Simulation summary

ZrAl3 in I4/mmm, (103) surface, outer planes as cut: Al/Al/Al/Al at depths of 0.0/0.4/0.8/1.2 Å, number 2 by rising energy of 2 such terminations, which differ deeper down, axes: 4.0 × 4.0 × 17.3 Å | rev-vdW-DF2 (remark: not checked against measurements) | surface energy γ (at mid-range chemical potentials) 1.6 J/m^2 | surface energy γ (Al-poor limit) 1.7 J/m^2 | surface energy γ (Al-rich limit) 1.5 J/m^2
amorphous sp²-bonded BN, one NH3 molecule, at one cell's lowest site, centred 1.93 Å from the nearest atom of the undisturbed glass, closest contact N to B 1.58 Å | r2SCAN on r2SCAN+rVV10 geometries (remark: not checked against measurements; the glass is a bond-switching model; bonds of the glass change; for the intact gas, which may also react with the glass) | E(host + dissolved gas) − E(host) − E(free gas) -0.89 eV
rutile stannic oxide in P42/mnm, #136, Nb-Zn pair (Nb_Sn–Zn_Sn), charge -1, atom: Nb with 6 O at 1.87 to 2.11 Å, part of the defect | PBEsol ΔSCF on r2SCAN geometries (remark: such values missed their lab check, which had only other elements; less sure, as charge may have moved towards the hole) | Nb 3d core-level binding energy shift relative to substitutional Nb on the Sn site in charge state +1 -1.13 eV
amorphous phase of In-Ga-Zn-O with 2:1:1 cation stoichiometry, O atom (neighbours Ga at 1.98 Å (which has 4 O), Zn at 2.02 Å (3 O), In at 2.17 Å (5 O), In at 2.25 Å (6 O); 2.52 Å from the defect) at an O vacancy (charge +1; the missing O was bonded to 2 In and 2 Zn; nearest metals Zn at 1.9 Å, Zn at 2.0 Å, In at 2.4 Å, In at 2.5 Å and Ga at 3.3 Å) | r²SCAN (remark: a learned potential made the glass; it may ionize in a larger cell; this form is never the stable one in HSE06) | l = 0 component of the spin population in the atom's PAW augmentation sphere 0.009 electrons | on-site p spin magnetisation within the PAW radius 0.031 electrons